N on O's site with added H near the interface of amorphous Al2O3 on amorphous InGaZnO4, 6.5 Å into the amorphous InGaZnO4 from interface 1 / r²SCAN (remark: one site in one model; a metastable level in HSE06; the glass itself may hold the carrier; the passivant doesn't stay bonded at the defect; includes a wider rearrangement of the stack; an unsure charge correction; the same calculation in HSE06 missed its lab check) / trap energy ET − EV for the +4/+3 transition, with respect to the a-InGaZnO₄ valence band: 1.07 eV
extra O atom at an interstitial site near the amorphous HfO₂/amorphous InGaZnO₄ interface, distance to interface 2 = 4.5 Å, in a-InGaZnO₄, CN(O) = 2 at q = +2, CN(In) = 1 and CN(Zn) = 2 at q = -2 / TASK (remark: one site in one model; the glass itself may hold the carrier; the defect moves or rebonds away from this site; not converged with the cell's size; its depth differs with its charge; the same calculation in HSE06 missed its lab check) / trap energy ET − EV for the 0/-2 transition, with respect to the a-InGaZnO₄ valence band: 0.86 eV
interstitial zinc near the interface between amorphous SiO₂ and amorphous InGaZnO₄ in model 2, depth of 0.7 Å in amorphous SiO₂ from interface 1, 4 O neighbor(s) in charge state +2, 4 O neighbor(s) in charge state 0 / HISS (remark: one site in one model; includes a wider rearrangement of the stack; the same calculation in HSE06 missed its lab check) / trap energy ET − EV for the +2/0 transition, with respect to the a-InGaZnO₄ valence band: 3.32 eV